Computed values

We ran r2SCAN on a neutral vacant Ge site (Va(Ge)) (next to 2 Ge and 6 Pt) in ordered PtGe0.375Si0.625 in Pm, No. 6 (periodic cell with 32 atoms) and found that its mean outward relaxation of the nearest neighbours around the defect is -0.025 Å and its max. displacement of host atoms is 0.187 Å.
When a neutral vacant Ta site (Va(Ta)) in Ta4Zn5 in I4/mmm, No. 139 (periodic cell with 27 atoms) is calculated with PBE, the mean outward relaxation of the nearest neighbours around the defect is -0.050 Å and the max. displacement of host atoms is 0.256 Å.
We ran r2SCAN on a neutral vacant P site (Va(P)) (site 2 of 6) in InAl5P6 in P3m1, No. 156 (periodic cell with 48 atoms) and found that its mean outward relaxation of the nearest neighbours around the defect is -0.134 Å and its max. displacement of host atoms is 0.361 Å.
We ran PBE on a neutral C-on-Al antisite in Hf5Al2C3 in R-3m (30-atom cell) and found that its mean outward relaxation of the nearest neighbours around the defect is -0.019 Å and its max. displacement of host atoms is 0.129 Å.
We ran PBEsol on a neutral vacant P site (Va(P)) in GaP in R-3m, No. 166 (28-atom simulation cell, +0.75% equibiaxial strain parallel to (0001)) and found that its mean outward relaxation of the nearest neighbours around the defect is -0.223 Å and its max. displacement of host atoms is 0.455 Å.
When a neutral vacant Cd site (Va(Cd)) (site 1 of 4) in ordered CdS0.25Se0.75 in Cm, No. 8 (periodic cell with 32 atoms) is calculated with PBEsol, the mean outward relaxation of the nearest neighbours around the defect is -0.147 Å and the max. displacement of host atoms is 0.163 Å.
When a neutral vacant Cu site (Va(Cu)) in MgCuSb in I-4m2, No. 119 (24-atom simulation cell, -1.5% equibiaxial strain parallel to (001)) is calculated with PBEsol, the mean outward relaxation of the nearest neighbours around the defect is -0.110 Å and the max. displacement of host atoms is 0.231 Å.
When a neutral vacant O site (Va(O)) (2-fold site) in Sr3As2O8 in R-3m, No. 166 (periodic cell with 52 atoms) is calculated with r2SCAN, the mean outward relaxation of the nearest neighbours around the defect is -0.262 Å and the max. displacement of host atoms is 0.262 Å.
We ran r2SCAN on a neutral Al vacancy (site 3 of 5) in TiCuAl4 in Cmmm (24-atom cell) and found that its mean outward relaxation of the nearest neighbours around the defect is -0.017 Å and its max. displacement of host atoms is 0.207 Å.
When a neutral Sb-on-Ga antisite (Sb(Ga)) in In2GaAlSb4 in P3m1, No. 156 (periodic cell with 32 atoms) is calculated with PBE, the mean outward relaxation of the nearest neighbours around the defect is 0.223 Å and the max. displacement of host atoms is 0.251 Å.
We ran PBE on a neutral vacant Cu site (Va(Cu)) (site 3 of 4) in InCu7O4 in C2/m, No. 12 (periodic cell with 24 atoms) and found that its mean outward relaxation of the nearest neighbours around the defect is 0.140 Å and its max. displacement of host atoms is 0.177 Å.
We ran PBEsol on a neutral In-on-Al antisite (In(Al)) in InAlO3 in R32, No. 155 (periodic cell with 40 atoms) and found that its mean outward relaxation of the nearest neighbours around the defect is 0.163 Å and its max. displacement of host atoms is 0.227 Å.
We ran PBEsol on a neutral vacant N site (Va(N)) (site 1 of 4) in TiMoN2 in P3m1, No. 156 (periodic cell with 32 atoms) and found that its mean outward relaxation of the nearest neighbours around the defect is 0.048 Å and its max. displacement of host atoms is 0.064 Å.
When a neutral Mg-on-Zn antisite (Mg(Zn)) in ordered Mg0.25Zn0.75O in Pm-3m, No. 221 (periodic cell with 32 atoms) is calculated with PBE, the mean outward relaxation of the nearest neighbours around the defect is -0.024 Å and the max. displacement of host atoms is 0.026 Å.
We ran PBEsol on a neutral vacant N site (Va(N)) (next to 1 In and 3 Sc) in ordered In0.5Sc0.5N in P3m1, No. 156 (36-atom simulation cell, -1% equibiaxial strain parallel to (0001)) and found that its mean outward relaxation of the nearest neighbours around the defect is -0.030 Å and its max. displacement of host atoms is 0.236 Å.
We ran PBE on a neutral vacant Hf site (Va(Hf)) in Hf2ZrTiO8 in P-42m, No. 111 (periodic cell with 24 atoms) and found that its mean outward relaxation of the nearest neighbours around the defect is 0.259 Å and its max. displacement of host atoms is 0.311 Å.